Calculated properties

Calculations on monoclinic AlMgNaF6 in C2/m, #12 with r²SCAN yield a formation energy of -3.68 eV/atom.
Calculations on Cs4CuO3 in Immm with r2SCAN+rVV10 yield a density of 5.00 g/cm³, an energy above competing phases of 139 meV/atom and a cohesive energy of 3.05 eV/atom.
With r²SCAN, we obtain for hexagonal ReCr3Hf2 in P63/mmc, #194 a shear modulus of 74 GPa and a Young's modulus of 192 GPa.
With r²SCAN, we obtain for tetragonal In3Sc2 in P4/m, #83 a shear modulus of 41 GPa and a Young's modulus of 102 GPa.
With HSE06, we obtain for orthorhombic AuRbTe in Pmma, #51 a computed band gap of 1.96 eV.
Calculations on orthorhombic PdBa2F6 in Cmce, #64 with r²SCAN yield a formation energy of -3.28 eV/atom.
With r²SCAN, we obtain for tetragonal Al2BaSe4 in I422, #97 a computed least direct gap of 3.68 eV.
With r2SCAN+U, we obtain for rhombohedral InBiLu2O6 in R3, #146 a computed least direct gap of 3.78 eV.